scheelite-type hafnium germanate, Al substituting for Ge / r2SCAN with HSE06 band edges / E(-1/0) - E_VBM 1.16 eV / E_CBM - E(-1/0) 5.05 eV
rutile stannic oxide [P4_2/mnm, #136], Ta substituting for Sn next to a Sn vacancy / PBE0 (remark: Ta_Sn–v_Sn can rearrange into a lower defect) / E(-3/-2) - E_VBM 2.59 eV
K6Si2O7 [P21/c], Si vacancy / HSE06 / E(-2/-1) - E_VBM 3.34 eV / E_CBM - E(-2/-1) 1.91 eV / E(-3/-2) - E_VBM 4.59 eV / E_CBM - E(-3/-2) 0.67 eV / E(-4/-3) - E_VBM 4.77 eV / E_CBM - E(-4/-3) 0.49 eV
antifluorite diberyllium carbide, Cu in an interstitial position / r2SCAN with HSE06 band edges / E(0/+1) - E_VBM 1.89 eV / E_CBM - E(0/+1) 0.02 eV